{"formula": "GaCrMoTe4", "sg": "R3m", "xc": "r2SCAN+rVV10", "ΔH_f [eV/atom]": -0.31}
{"formula": "CuGa3O6", "sg": "P-1", "xc": "r2SCAN meta-GGA", "ΔH_f [eV/atom]": -1.68}
{"formula": "Nb6Mn6BeGeSi2As2", "sg": "P3", "xc": "r2SCAN meta-GGA", "ΔH_f [eV/atom]": -0.49}
{"formula": "Na3Os2Sb5", "sg": "P21/c", "xc": "r2SCAN meta-GGA", "ΔH_f [eV/atom]": -0.05}